First-principles data

## Cd8Se3STe4 (P3m1)
PBEsol results
elastic constant C33: 80.13 GPa
elastic constant C44: 11.30 GPa
highest zone-centre vibration of the computed cell: 276.6 cm⁻¹
Poisson's ratio (Hill average): 0.383
longitudinal speed of sound in a polycrystal: 3.425 km/s
transverse speed of sound in a polycrystal: 1.492 km/s

## HfZr2CN2 (P-3m1)
PBEsol results
elastic constant C33: 445.4 GPa
elastic constant C44: 197.6 GPa
Poisson's ratio (Hill average): 0.223
longitudinal speed of sound in a polycrystal: 7.290 km/s
transverse speed of sound in a polycrystal: 4.354 km/s
elastic Debye temperature: 626.7 K

## CaLiMg2 (P4/mmm, No. 123)
PBE results
elastic constant C33: 40.20 GPa
elastic constant C44: 23.59 GPa
Poisson's ratio (Hill average): 0.223
longitudinal speed of sound in a polycrystal: 5.579 km/s
transverse speed of sound in a polycrystal: 3.329 km/s
elastic Debye temperature: 371.1 K

## AlIn2PSb2 (P3m1, No. 156)
PBEsol results
elastic constant C33: 100.5 GPa
elastic constant C44: 21.30 GPa
Poisson's ratio (Hill average): 0.303
Vickers hardness (empirical estimate): 3.484 GPa
longitudinal speed of sound in a polycrystal: 4.048 km/s
transverse speed of sound in a polycrystal: 2.154 km/s

## BaNb2O6 (P-31m)
PBE results
elastic constant C33: 89.48 GPa
elastic constant C44: 25.37 GPa
highest zone-centre vibration of the computed cell: 719.5 cm⁻¹
Poisson's ratio (Hill average): 0.332
longitudinal speed of sound in a polycrystal: 5.183 km/s
transverse speed of sound in a polycrystal: 2.600 km/s

## ordered HfTa0.5Nb0.5C2 (P4/mmm, No. 123)
PBE results
elastic constant C33: 617.9 GPa
elastic constant C44: 182.1 GPa

## TiNiSi2 (P4/mmm)
LDA results
elastic constant C33: 293.3 GPa
elastic constant C44: 57.21 GPa

## InO3Sc (R-3, No. 148)
PBEsol results
elastic constant C33: 233.8 GPa
elastic constant C44: 72.17 GPa
Poisson's ratio (Hill average): 0.320
longitudinal speed of sound in a polycrystal: 6.927 km/s
transverse speed of sound in a polycrystal: 3.564 km/s
elastic Debye temperature: 517.2 K

## ordered Hg0.5Zn0.5S0.75Se0.25 (P3m1, No. 156)
PBE results
elastic constant C33: 105.3 GPa
elastic constant C44: 18.10 GPa
Poisson's ratio (Hill average): 0.337
longitudinal speed of sound in a polycrystal: 3.708 km/s
transverse speed of sound in a polycrystal: 1.839 km/s
elastic Debye temperature: 212.2 K

## NiRuSi4 (P4/mmm, No. 123)
PBE results
elastic constant C33: 204.5 GPa
elastic constant C44: 70.80 GPa

## ordered Ga0.5Al0.5InO3 (R3, No. 146)
PBEsol results
elastic constant C33: 245.8 GPa
elastic constant C44: 77.06 GPa
highest zone-centre vibration of the computed cell: 652.3 cm⁻¹
energy of mixing from GaAl3O6 and GaIn3O6 in the R3 structure: 21.57 meV/atom
Poisson's ratio (Hill average): 0.291
longitudinal speed of sound in a polycrystal: 6.688 km/s

## Ca3La3CdPb (R-3m)
PBEsol results
elastic constant C33: 67.17 GPa
elastic constant C44: 19.60 GPa
highest zone-centre vibration of the computed cell: 232.3 cm⁻¹
Poisson's ratio (Hill average): 0.259
longitudinal speed of sound in a polycrystal: 3.193 km/s
transverse speed of sound in a polycrystal: 1.821 km/s

## Br3CsZn (P63/mmc, No. 194)
RPBE results
elastic constant C33: 41.73 GPa
elastic constant C44: 3.59 GPa
Poisson's ratio (Hill average): 0.314
longitudinal speed of sound in a polycrystal: 2.412 km/s
transverse speed of sound in a polycrystal: 1.257 km/s
elastic Debye temperature: 127.8 K

## CGeSn2 (P63mc, No. 186)
PBEsol results
elastic constant C33: 156.6 GPa
elastic constant C44: 30.20 GPa
Poisson's ratio (Hill average): 0.309
Vickers hardness (empirical estimate): 4.779 GPa
longitudinal speed of sound in a polycrystal: 4.316 km/s
transverse speed of sound in a polycrystal: 2.271 km/s

## BiSbSeTe2 (R3m, No. 160)
optB88-vdW results
elastic constant C33: 33.51 GPa
elastic constant C44: 18.13 GPa

## CGa2O (P3m1, No. 156)
PBEsol results
elastic constant C33: 216.3 GPa
elastic constant C44: 63.36 GPa

## ordered K0.4Na0.6Cl (I4/mmm, No. 139)
PBEsol results
elastic constant C33: 49.50 GPa
elastic constant C44: 8.53 GPa
Poisson's ratio (Hill average): 0.264
longitudinal speed of sound in a polycrystal: 4.216 km/s
transverse speed of sound in a polycrystal: 2.388 km/s
elastic Debye temperature: 267.8 K

## Ge2Si2VW (P4/mmm, No. 123)
PBEsol results
elastic constant C33: 417.5 GPa
elastic constant C44: 189.8 GPa
Poisson's ratio (Hill average): 0.180
longitudinal speed of sound in a polycrystal: 6.719 km/s
transverse speed of sound in a polycrystal: 4.198 km/s
elastic Debye temperature: 573.8 K

## ordered Ga0.25Al0.75P0.5Sb0.5 (R3m, No. 160)
PBE results
elastic constant C33: 124.8 GPa
elastic constant C44: 30.14 GPa

## ordered Cd0.6Hg0.4Te (R3m, No. 160)
PBE results
elastic constant C33: 58.41 GPa
elastic constant C44: 11.06 GPa
Poisson's ratio (Hill average): 0.337

## In2GaTe2Se (P3m1)
PBEsol results
elastic constant C33: 67.35 GPa
elastic constant C44: 21.68 GPa

## Hf5ZrN6 (P-62m)
PBE results
elastic constant C33: 534.3 GPa
elastic constant C44: 119.1 GPa
Poisson's ratio (Hill average): 0.244
longitudinal speed of sound in a polycrystal: 6.121 km/s
transverse speed of sound in a polycrystal: 3.560 km/s
elastic Debye temperature: 515.9 K

## NaLiTaNbO6 (R3)
PBEsol results
elastic constant C33: 217.0 GPa
elastic constant C44: 55.73 GPa
highest zone-centre vibration of the computed cell: 907.3 cm⁻¹
energy of mixing from Li2TaNbO6 and Na2TaNbO6 in the R3 structure: 17.28 meV/atom
Poisson's ratio (Hill average): 0.244
longitudinal speed of sound in a polycrystal: 5.769 km/s

## MgAl (R-3m)
PBEsol results
elastic constant C33: 97.66 GPa
elastic constant C44: 24.60 GPa
Poisson's ratio (Hill average): 0.308
longitudinal speed of sound in a polycrystal: 6.286 km/s
transverse speed of sound in a polycrystal: 3.309 km/s
elastic Debye temperature: 412.0 K

## C2SiTa (P63mc, No. 186)
PBE results
elastic constant C33: 339.6 GPa
elastic constant C44: 72.00 GPa

## FeNiSi2Y (I-4m2, No. 119)
PBEsol results
elastic constant C33: 250.9 GPa
elastic constant C44: 112.9 GPa
Poisson's ratio (Hill average): 0.241
longitudinal speed of sound in a polycrystal: 6.888 km/s
transverse speed of sound in a polycrystal: 4.022 km/s
elastic Debye temperature: 545.8 K

## Al4CuPt3 (R3, No. 146)
PBEsol results
elastic constant C33: 269.7 GPa
elastic constant C44: 63.71 GPa
Poisson's ratio (Hill average): 0.340

## GeSiW (I4mm, No. 107)
PBEsol results
elastic constant C33: 456.6 GPa
elastic constant C44: 177.7 GPa

## AlIrRuTi (P4mm, No. 99)
PBEsol results
elastic constant C33: 434.7 GPa
elastic constant C44: 121.9 GPa
Poisson's ratio (Hill average): 0.292
longitudinal speed of sound in a polycrystal: 5.951 km/s
transverse speed of sound in a polycrystal: 3.223 km/s
elastic Debye temperature: 446.4 K

## ordered CsCl0.5Br0.5 (R-3m, No. 166)
PBE results
elastic constant C33: 16.11 GPa
elastic constant C44: 8.02 GPa

## Cs4Tl3InI8 (P-3m1)
PBE results
elastic constant C33: 19.93 GPa
elastic constant C44: 7.89 GPa
highest zone-centre vibration of the computed cell: 70.48 cm⁻¹
Poisson's ratio (Hill average): 0.338
longitudinal speed of sound in a polycrystal: 1.978 km/s
transverse speed of sound in a polycrystal: 0.978 km/s

## ordered GeTe0.75Se0.25 (R3m, No. 160)
r2SCAN results
elastic constant C33: 30.63 GPa
elastic constant C44: 29.41 GPa
highest zone-centre vibration of the computed cell: 179.1 cm⁻¹
energy of mixing from GeTe and GeSe in the R3m structure: 10.29 meV/atom
Poisson's ratio (Hill average): 0.218
longitudinal speed of sound in a polycrystal: 3.328 km/s